Compound, Case, Functional, Remark, "Activation energy for the reverse reaction, E_a,r [eV]"
V_O near the amorphous-Al2O3/ZnO(11-20) interface, "2.3 Å into the ZnO from interface 1, total charge +2, reaction: H in the O vacancy + H on a nearby anion → the vacancy + H2", HSE06, "one path at one site in one model; the end was held apart, and is no minimum; the H2 is bound to the site; a doubtful saddle; no saddle lies above both ends; not checked against measurements", 0.00